DFT results

PBEsol predicts that Si: silicon with 1 C, 2 O and 2 H added, structure 25d58e has an energy change from the start of -6.96 eV.

r²SCAN gives SiC: 4H-SiC with 2 Al and 1 C added, and 3 Si removed, in charge state −2, structure 86b194 an energy change from the start of -0.38 eV.

PBEsol predicts that AlN: AlN with 3 N, 1 Sc and 1 Si added, and 2 Al removed, in charge state +1, structure c873f2 has an energy change from the start of -0.32 eV.

r²SCAN gives SiO2: α-quartz with 2 O removed, structure 0e43fa an energy change from the start of 0.02 eV.

r²SCAN predicts that Al2O3: α-Al2O3 with 1 C, 2 O and 2 H added, and 1 Al removed, in charge state −1, structure 4f4a2e has an energy change from the start of -2.90 eV.

r²SCAN predicts that GaN: GaN with 3 Be and 2 H added, and 3 Ga removed, in charge state −1, structure 667df3 has an energy change from the start of -0.44 eV.

PBEsol predicts that BN: monolayer hexagonal BN with 1 B, 1 F and 1 O added, and 2 N removed, structure 0ec253 has an energy change from the start of 1.90 eV.

PBEsol gives ZrO2: monoclinic ZrO2 with 2 O, 1 Si and 1 H added, and 1 Zr removed, in charge state −1, structure 015c2c an energy change from the start of -1.74 eV.

r²SCAN gives MgO: MgO with 4 H added and 1 Mg removed, in charge state +2, structure f73ce2 an energy change from the start of -2.00 eV.

PBEsol predicts that HfO2: monoclinic HfO2 with 2 Ti and 2 H added, and 2 Hf removed, structure 920ceb has an energy change from the start of -0.13 eV.

PBEsol gives the Ru(0001) slab with an additional 3 N and 2 H (model 491325) an energy change from the start of -0.96 eV.

PBEsol gives InP: InP with 1 Be, 1 Mg and 2 H added, and 2 In removed, structure 1283f8 an energy change from the start of -0.41 eV.

r²SCAN predicts that C: diamond with 1 S, 2 Si and 1 H added, and 3 C removed, in charge state −1, structure ba7e73 has an energy change from the start of -7.61 eV.

PBEsol gives Cu: the Cu(111) surface with 3 O and 3 H added, structure 4bb6c1 an energy change from the start of -3.82 eV.

PBEsol gives MoS2: monolayer MoS2 with 1 Ni and 3 O added, structure 6cc9c3 an energy change from the start of 0.11 eV.

PBEsol predicts that In2O3: In2O3 with 4 F added and 1 O removed, in charge state −1, structure 7014cb has an energy change from the start of 0.32 eV.